Within RPBE ΔSCF on r²SCAN+rVV10 geometries, a surface Ta atom (bonded to 5 N, and to O of the adsorbate; 0.1 Å below the adsorbate-free surface's top heavy atom) beside reacted N2O (split into N2 (on Ta) and O (on Ta)) on adsorbate-free cubic-phase TaN(100) with structural distortion (surface coverage 0.65 nm⁻²) (remark: its lab check passed, but had no case like this; the thin slab distorts; the surface is metastable, as it has a lower form; the slab is probably too thin, so it may be 0.4 eV off; its calibration, in a metal, may not carry over; other products may be lower) is found to have a core-level Ta 4f7/2 binding energy (from the Fermi level, calibrated to one measured line) of 24.42 eV.